Simulation summary

DFT (LDA) gives Au3Ag3Sn2 (Pmm2) (ε_[010] = +1.6%, uniaxial) (remark: doubtful) a density of states N(E) averaged over approximately E_F ± 0.2 eV of 0.294 states/eV per atom.
TPSS predicts that BiCrO3 (P4mm) (remark: not the ground state; doubtful) has a density of states N(E) averaged over approximately E_F ± 0.2 eV of 0.046 states/eV per atom and a degree of spin polarisation around E_F of 79.22 %.
PW91 gives Ni2GeSi (Pmn21) a density of states N(E) averaged over approximately E_F ± 0.2 eV of 0.259 states/eV per atom.
DFT (PBEsol) gives Ru2IrNi (P2/m) (at a pressure of 5 GPa) a density of states N(E) averaged over approximately E_F ± 0.2 eV of 1.190 states/eV per atom and a mean Fermi velocity ⟨v_F⟩ of 3.951 10⁵ m/s.
DFT (LDA) predicts that Au4GeSiSb4 (Amm2) has a density of states N(E) averaged over approximately E_F ± 0.2 eV of 0.374 states/eV per atom.
DFT (r2SCAN) predicts that La2ScFeO6 (P4/mmm) has a density of states N(E) averaged over approximately E_F ± 0.2 eV of 0.175 states/eV per atom, a degree of spin polarisation around E_F of 16.56 % and a max. atomic spin moment m_s of 3.710 Bohr magnetons.
DFT (PBEsol) gives A15 V3Si (+1% (111) biaxial strain) a density of states N(E) averaged over approximately E_F ± 0.2 eV of 1.485 states/eV per atom, an energy relative to the unstrained structure of 2.082 meV atom⁻¹ and an average in-plane stress (σ_xx + σ_yy)/2 (tensile > 0) of 2.743 GPa.
TPSS gives Hf2TiN3 (P-3m1) a density of states N(E) averaged over approximately E_F ± 0.2 eV of 0.351 states/eV per atom.
DFT (LDA) gives RuCuBC (Amm2) a density of states N(E) averaged over approximately E_F ± 0.2 eV of 0.439 states/eV per atom and a mean Fermi velocity ⟨v_F⟩ of 3.561 10⁵ m/s.
rev-vdW-DF2 predicts that Cd2AgAl (F-43m) has a density of states N(E) averaged over approximately E_F ± 0.2 eV of 0.389 states/eV per atom.
DFT (LDA) gives antiperovskite Fe3RhN (Pm-3m) (+1% biaxial strain in the (001) plane) a density of states N(E) averaged over approximately E_F ± 0.2 eV of 1.132 states/eV per atom, a degree of spin polarisation around E_F of -21.97 % and a max. atomic spin moment m_s of 2.435 Bohr magnetons.
SCAN gives PbHgSTe (Pmm2) a density of states N(E) averaged over approximately E_F ± 0.2 eV of 0.054 states/eV per atom.
SCAN predicts that AlB2-type TaB2 (P6/mmm) (at a pressure of 6 GPa) has a density of states N(E) averaged over approximately E_F ± 0.2 eV of 0.314 states/eV per atom and a mean Fermi velocity ⟨v_F⟩ of 9.416 10⁵ m/s.
DFT (PBEsol) gives GePbCSn (P3m1) (+1.5% (0001) biaxial strain) (remark: doubtful) a density of states N(E) averaged over approximately E_F ± 0.2 eV of 0.239 states/eV per atom and a mean Fermi velocity ⟨v_F⟩ of 3.664 10⁵ m/s.
DFT (PBE) predicts that Hf2Ti3B2C3 (Cm) (+1% (010) biaxial strain) has a density of states N(E) averaged over approximately E_F ± 0.2 eV of 0.312 states/eV per atom, an energy relative to the unstrained structure of 3.163 meV atom⁻¹ and an average in-plane stress (σ_xx + σ_yy)/2 (tensile > 0) of 4.690 GPa.
DFT (PBEsol) predicts that SrZrTe3 (P6_3/mmc) (remark: doubtful) has a density of states N(E) averaged over approximately E_F ± 0.2 eV of 0.432 states/eV per atom.
vdW-DF-cx predicts that Ti2AlGaO6 (R3) has a density of states N(E) averaged over approximately E_F ± 0.2 eV of 0.515 states/eV per atom, a degree of spin polarisation around E_F of 99.96 % and a max. atomic spin moment m_s of 0.884 Bohr magnetons.
PBE+D3(BJ) predicts that SnReS2Se2 (P3m1) has a density of states N(E) averaged over approximately E_F ± 0.2 eV of 0.470 states/eV per atom.
optB88-vdW predicts that Ni2Si (P-62m) (at a pressure of 5 GPa) has a density of states N(E) averaged over approximately E_F ± 0.2 eV of 0.374 states/eV per atom.
DFT (r2SCAN) predicts that TiNbN2 (R-3m) has a density of states N(E) averaged over approximately E_F ± 0.2 eV of 0.414 states/eV per atom, a mean Fermi velocity ⟨v_F⟩ of 7.289 10⁵ m/s and a total energy with respect to the Pmm2 structure of -113.6 meV atom⁻¹.
DFT (r2SCAN) predicts that HfPd2 (I4/mmm) (+2.4% biaxial strain in the (001) plane) has a density of states N(E) averaged over approximately E_F ± 0.2 eV of 0.551 states/eV per atom, a mean Fermi velocity ⟨v_F⟩ of 4.445 10⁵ m/s, an energy relative to the unstrained structure of 15.30 meV atom⁻¹ and an average in-plane stress (σ_xx + σ_yy)/2 (tensile > 0) of 5.944 GPa.
DFT (PBEsol) predicts that SrCaNbTiO6 (F-43m) has a density of states N(E) averaged over approximately E_F ± 0.2 eV of 0.204 states/eV per atom.
DFT (PBE) predicts that IrNiCu4Ga4 (P4mm) (-1.5% uniaxial strain along [001]) has a density of states N(E) averaged over approximately E_F ± 0.2 eV of 0.442 states/eV per atom.
LAK predicts that CoNiAu2Sn4 (P2/m) (+2% (100) biaxial strain) has a density of states N(E) averaged over approximately E_F ± 0.2 eV of 0.450 states/eV per atom.
DFT (PBEsol) gives Ti3SeS2 (Cm) (ε_[100] = +1.6%, uniaxial) (remark: doubtful) a density of states N(E) averaged over approximately E_F ± 0.2 eV of 0.187 states/eV per atom.
r2SCAN+rVV10 predicts that a sheet of NbMoS3Se (+0.75% uniaxial strain along a shortest lattice vector) has a density of states N(E) averaged over approximately E_F ± 0.2 eV of 0.409 states/eV per atom.
AM05 gives PtNi3Al4 (P4/mmm) a density of states N(E) averaged over approximately E_F ± 0.2 eV of 0.411 states/eV per atom.
DFT (PBEsol) predicts that RuNiCuAl (P4mm) (ε_[001] = -2%, uniaxial) has a density of states N(E) averaged over approximately E_F ± 0.2 eV of 0.990 states/eV per atom, a mean Fermi velocity ⟨v_F⟩ of 2.582 10⁵ m/s and an energy relative to the unstrained structure of 2.020 meV atom⁻¹.
DFT (PBE) predicts that Ta2Nb2VN5 (C2/m) (at a pressure of 9 GPa) has a density of states N(E) averaged over approximately E_F ± 0.2 eV of 0.451 states/eV per atom.
DFT (r2SCAN) predicts that CaGe2 (P6/mmm) has a density of states N(E) averaged over approximately E_F ± 0.2 eV of 0.380 states/eV per atom and a mean Fermi velocity ⟨v_F⟩ of 8.205 10⁵ m/s.
DFT (PBEsol) predicts that CoFe (R-3m) has a density of states N(E) averaged over approximately E_F ± 0.2 eV of 1.264 states/eV per atom, a mean Fermi velocity ⟨v_F⟩ of 2.720 10⁵ m/s, a degree of spin polarisation around E_F of -35.66 % and a max. atomic spin moment m_s of 2.376 Bohr magnetons. Experiment gives Fe0.5Co0.5 (alloy) an ordered moment of 2.9 μB (for Fe, neutron diffraction).
DFT (r2SCAN) gives NiAs-type CrSb a density of states N(E) averaged over approximately E_F ± 0.2 eV of 0.470 states/eV per atom, a mean Fermi velocity ⟨v_F⟩ of 4.491 10⁵ m/s, a degree of spin polarisation around E_F of 74.88 % and a max. atomic spin moment m_s of 3.378 Bohr magnetons. Experiment gives it an ordered moment of 2.8 μB (NiAs type, for Cr, neutron diffraction).